Simulation summary

[PBE0] rutile germanium dioxide, arsenic–vacancy defect pair (AsGe–VO): charge-state transition level (+3/+1) referenced to the VBM = 1.89 eV, charge-state transition level (+1/-1) referenced to the VBM = 4.02 eV